DFT results

At the PBE0-D3(BJ) level, the gas-phase reaction AlFCl2 → AlFCl + Cl (remark: not checked against measurements) shows a bond dissociation enthalpy (BDE) at 298 K of 470.5 kJ mol⁻¹ and a ΔrS(298 K, 1 bar) of 138 J/(mol K). According to r2SCAN meta-GGA, substitutional N at the O site in a-InGaZnO with In:Ga:Zn = 1:1:4 (Fermi level at the conduction-band minimum, relative to ½N₂ and ½O₂) (remark: a learned potential made the glass; not checked against measurements, and a related check on crystals missed) has a standard deviation of the site-dependent formation energy for the charge state q = +1 of 0.27 eV and a standard deviation of the site-dependent formation energy for the charge state q = -1 of 0.30 eV. At the rev-vdW-DF2 level, bilayer H-MoTe₂ at 0° twist with the stacking sequence AbA BcB (anion sites in capitals, lowest plane first, at a biaxial strain of +2%) (remark: not checked against measurements; sensitive to the choice of valence shells) shows an interlayer gap Δz between the interfacial atomic planes of 3.384 Å. According to r2SCAN with semicore states, an O atom (bonded to 4 In and 1 Ga at 2.19 to 2.36 Å) in amorphous In-Ga oxide (In:Ga = 1:1) (defect-free, quenched sample 3) (remark: such values missed their lab check; a learned potential made the glass) has an electric quadrupole coupling constant C_Q of the O-17 nucleus of -1.84 MHz. At the r2SCAN-D4//ωB97X-D3(BJ) level, the gas-phase dissociative ionization e⁻ + InMe(NHtBu) → InMe + NHtBu⁺ (rearranged) + 2 e⁻ (remark: not checked against measurements) shows a thermochemical reaction threshold ΔE(0 K) of 6.42 eV. At the rev-vdW-DF2 level, the reaction Ti(N(CH3)2)3(Cp)* → Ti(N(CH3)2)3* + (Cp)* on Si-terminated TiSi(210) (axes b < c < a) (remark: this method missed its lab check) shows an activation energy from the adsorbed reactant of 0.66 eV and a transition-state energy relative to the gas-phase reactant of -0.52 eV. According to r2SCAN+rVV10, atomic H adsorbed on hydroxylated β-Ga2O3(010), with 5.8 terminal OH and 5.8 bridging OH per nm² (coverage 0.73 per nm²) (remark: a self-trapped state could be lower; the gap nearly closes, so it's sensitive to the cell and method) has a shortest bond length between an H atom of the adsorbate and an O atom of the surface of 0.97 Å. At the DD-RSH-CAM level, interstitial P in alpha-SnO in P4/nmm shows a minimum P–Sn interatomic distance in charge state -1 of 2.30 Å. At the PBEsol + defect scattering theory level, Ti on Al's site in Mo3Al in Pm-3n (remark: not checked against measurements) shows a dρ_0/dc (c → 0) of 14.7 μΩ cm per at.%. At the r2SCAN meta-GGA level, a B interstitial defect in β-Si₃N₄ shows a Bader charge of the B atom in charge state +3 of 2.26 e, a Bader charge of the B atom in charge state +2 of 1.62 e and a Bader charge of the B atom in charge state -3 of -1.69 e. According to PBEsol on r2SCAN geometries, interstitial O (2.1 Å into the monoclinic HfO2(001) from the electrode's outer plane; nearest its centre are O at 0.0 Å, Hf at 2.0 Å and Hf at 2.1 Å) in a stack of Ti₃AlC(001)/m-HfO₂(001)/Ti₃AlC(001) stack (remark: atoms' shifts narrowly missed their lab check; one small model of the interface; includes a wider rearrangement of the stack; the stack's own moments are left out) has a change in initial-state Hf 4f binding energy caused by the defect at one atom 2.0 Å from its centre of -0.24 eV, a change in initial-state Hf 4f binding energy caused by the defect at one atom 2.1 Å from its centre of 0.17 eV, a change in initial-state Ti 2p binding energy caused by the defect at one atom 2.4 Å from its centre of 0.05 eV, a change in initial-state O 1s binding energy caused by the defect at one atom 2.6 Å from its centre of -0.08 eV, an initial-state O 1s core-level shift (CLS) in binding energy due to the defect for a single atom at 2.8 Å from its centre (lower in value of 2 inequivalent sites there) of -0.16 eV and a defect-induced chemical shift of the oxygen 1s binding energy (initial state, one atom, higher-valued of 2 environments at 2.8 Å from the defect centre) of -0.07 eV. According to a collision-limit estimate on ωB97M(2)//PBE0-D3(BJ), the gas-phase reaction Sn(CF3)4 → Sn(CF3)3 + CF3 (remark: not checked against measurements) has a common logarithm of an upper bound on the high-pressure-limit rate constant in s⁻¹ at 200 °C of -8.6, a common logarithm of an upper bound on the high-pressure-limit rate constant in s⁻¹ at 300 °C of -3.6 and a common logarithm of an upper bound on the high-pressure-limit rate constant in s⁻¹ at 400 °C of -0.1. According to r2SCAN meta-GGA, interstitial O in non-crystalline In-Ga oxide of metal ratio In:Ga = 3:1 (q = -1, O bound to In (2.11 Å), In (2.14 Å) and In (2.49 Å)) (remark: a learned potential made the glass) has a Bader effective charge of that O of -0.85 e. At the r2SCAN+rVV10 level, the reaction Sn (second layer) + Si (top layer) → Sn (top layer) + Si (second layer) (direct exchange between the top two layers; the two bonded atoms swap places directly, with no adatom or vacancy to help) on clean silicon (001) 2×1 surface under an equibiaxial in-plane strain of −1.5% (2.29 nm² surface cell) (remark: a bare dimer is flat rather than buckled in some state) shows a zero-point vibrational energy (ZPVE) correction to the reaction energy of 0.01 eV. According to RPBE//rev-vdW-DF2, the reaction Mo(PhEt)2* + O* → Mo(cyclo[C(CHCH3)CHCHCHCHCH])(PhEt)* + OH* on Mo(110) precovered with 9.1 O per nm² (1.75 nm² cell, PhEt: ethylbenzene) (remark: it binds differently on the clean surface; the clean surface's cell may differ in width) has a transition-state destabilisation relative to the clean surface, both energies referenced to the gas (positive = less stable) of 2.12 eV. At the HSE06 + Boltzmann transport with a constant mean free path level, V3GeN in Cmcm (r2SCAN structure, axes a < c < b) (remark: the same calculation in r2SCAN missed its lab check; a lower, magnetic state may exist) shows an effective carrier density derived from the magnitude of the averaged Hall coefficient at 295 K of 2.96 ×10²² cm⁻³ and a Hall-effect mobility at 295 K per nm of carrier mean free path of 1.59 cm2/V·s. According to ωB97M-V//ωB97X-D3(BJ), the gas-phase dissociation Si(vinyl)F2⁻ → SiF2⁻ + C2H3 (remark: not checked against measurements) has a dissociation energy at 0 K of 3.61 eV. At the HSE06 on r2SCAN+rVV10 geometries level, a t-HfO₂ (001) slab in vacuum (P42/nmc, 6 cation layers) (indices based on a 3.6 × 3.6 × 5.2 Å unit cell, +1.5% in-plane biaxial strain, no adsorbates) (remark: not checked against measurements; it may have no barrier to the lower form; only metastable) shows a surface formation energy (mean of both faces, relative to the equally strained crystal) of 1.19 J/m^2, an excess energy over the strain-free bulk monoclinic polymorph (P21/c) of 506.3 meV per cation and an absolute vacuum-level difference between the two surfaces of 0.00 eV. According to r2SCAN+rVV10//rev-vdW-DF2, the reaction CHCCCH2CHC* → CCHCH2CC* + CH* on Ir(111) (remark: the same calculation in rev-vdW-DF2 missed its lab check) has an activation energy from the adsorbed reactant of 1.27 eV. According to PBE0-D3(BJ)//ωB97X-D3(BJ), gaseous IrO(OH)⁻ (doublet, anion of: hydroxooxoiridium) has a change in electronic energy from doublet to quartet of 0.56 eV. At the DFT-LDA level, Ce-substituted HfO₂ with the tetragonal P42/nmc structure and an Ce cation fraction of 12.5% (σ = 0, single SQS configuration, Hf₂₈Ce₄O₆₄) (remark: not checked against measurements; the tetragonal cell is distorted, and is tetragonal only on average) shows a tr(ε∞)/3 of 5.58. According to transition-state theory on ωB97M-V//PBE0-D3(BJ), the gas-phase reaction MoOF4 + H2 → Mo(O)HF3 + HF (remark: not checked against measurements) has a common logarithm of the pseudo-unimolecular rate constant in s⁻¹ at 200 °C with the co-reactant at 100 Pa of -14.3, a common logarithm of the pseudo-unimolecular rate constant in s⁻¹ at 300 °C with the co-reactant at 100 Pa of -11.1 and a common logarithm of the pseudo-unimolecular rate constant in s⁻¹ at 400 °C with the co-reactant at 100 Pa of -8.8. According to LC-ωPBE-D3(BJ)/SMD//B3LYP-D4, the aqueous HCl etch reaction that breaks the Ga-O bond of [Ga(OH)₃-OSi(OH)₃]⁻ (Ga-silicate model cluster) (pathway via initial coordination of the entering group to the metal, an alternative to the lowest one located, 3 additional explicit waters, preassembled etchant at 1 mol/L) (remark: this method missed its lab check; the vibrations don't confirm a saddle; the metal has fewer neighbors than in many solids, so may react far more easily than its film; the metal may hold too few waters; ωB97M-V's barriers on metals are below measured ones; forms with a further bridge, which can be much lower, were left out) has a Gibbs free energy barrier at 25 °C (largest rise from the reactants or any preceding minimum) of 57.4 kJ mol⁻¹. According to r2SCAN meta-GGA, an O atom (bonded to 2 In and 1 Ga; 2.87 Å from the defect) at interstitial H (charge +1; as a hydroxyl; nearest metals Ga at 2.3 Å, Zn at 2.5 Å, In at 2.7 Å, Ga at 2.7 Å and Zn at 2.8 Å) in amorphous In-Ga-Zn oxide (In:Ga:Zn = 2:1:1) (remark: such values missed their lab check; a learned potential made the glass) has an electric quadrupole coupling constant C_Q of the O-17 nucleus of 5.34 MHz and an electric-field-gradient (EFG) asymmetry η of 0.65.